{"compound": "In₂O₃(111) (bixbyite, hydroxylated, bridging OH: 3.4 nm⁻²)", "system": "surface In atom (bonded to 5 O; 1.5 Å below the adsorbate-free surface's top heavy atom) beside the adsorbed product of the step O-InMe2* + H2O → O-InMe(OH)* + CH4 (earlier: InMe3 binds at O-H and loses Me as CH4), surface coverage 0.56 nm⁻²", "method": "r2SCAN ΔSCF on r2SCAN+rVV10 geometries", "remark": "its lab check passed, but had no case like this; its calibration, in a metal, may not carry over; the product may have lower forms", "binding energy Eb of the indium 3d5/2 level with respect to the vacuum level of the surface without adsorbates (calibrated to one measured line) [eV]": 448.75}